DFT results

With GGA-PBEsol, we obtain for ordered In0.25Ga0.5Al0.25P(010) surface in Cm (film 3.9 angstroms in thickness) an E_surf of 0.6 J/m2.

Calculations on the (11-20) surface of Ga2Al2As3Sb in R3m (8.2 Å film) with PET-MAD-S 1.6 (machine-learned potential) yield an E_surf of 0.7 J/m2.

Calculations on the (0001) surface of C40 NbSi2 in P6222 (8.8 Å film) with GGA-PBE (remark: doubtful: it includes the strain energy of another functional's geometry) yield an E_surf of 2.2 J/m2.

Calculations on monoclinic HfO2(001) surface (film 5.2 angstroms in thickness) with PW91 (remark: doubtful: it includes the strain energy of another functional's geometry) yield an E_surf of 1.2 J/m2.

With WC, we obtain for MgPtO2(11-20) surface in R-3m (film 4.5 angstroms in thickness) (remark: doubtful: it includes the strain energy of another functional's geometry) an E_surf of 1.2 J/m2.

Calculations on MgAg2Al(110) surface in Fm-3m (film 6.9 angstroms in thickness) with rev-vdW-DF2 (remark: doubtful: it includes the strain energy of another functional's geometry) yield an E_surf of 1.0 J/m2.

With SevenNet-l3i5 (machine-learned potential), we obtain for WC-type VN(11-20) surface in P-6m2 (film 6.8 angstroms in thickness) an E_surf of 3.0 J/m2.

Calculations on a (0001)-oriented surface of low quartz (SiO2) (film 5.5 angstroms in thickness) with Vashishta (force field) yield an E_surf of 0.4 J/m2. In experiments on SiO2 (quartz, P3121), the mean surface energy is 0.78 J/m² (powder).

With revPBE, we obtain for AuAg(11-20) surface in R-3m (film 4.4 angstroms in thickness) (remark: doubtful: it includes the strain energy of another functional's geometry) an E_surf of 0.7 J/m2.

With r2SCAN+D4, we obtain for the (11-20) surface of Hg2SSe in P3m1 (10.6 Å film) (remark: doubtful: it includes the strain energy of another functional's geometry) an E_surf of 0.3 J/m2.

Calculations on B4N3P(010) surface in Cm (film 6.8 angstroms in thickness) with GGA-PBEsol (remark: doubtful: it includes the strain energy of another functional's geometry) yield an E_surf of 1.3 J/m2.

With MACE-MPA-0 (machine-learned potential), we obtain for KBiS2(11-20) surface in R-3m (film 8.3 angstroms in thickness) an E_surf of 0.3 J/m2.